Compound & Symmetry & System & Method & Remark & Result \\
\hline
magnesium iron oxide (MgFe2O3) & C2/m & - & r²SCAN & not the ground state & min. Fe–1NN distance 2.131 angstrom; maximum first-shell bond length around iron 2.163 angstrom \\
Fe2BiSbO8 & Immm & +0.8% [100] uniaxial strain & HSE & doubtful: two programs disagree under PBEsol & min. Fe–1NN distance 2.012 angstrom \\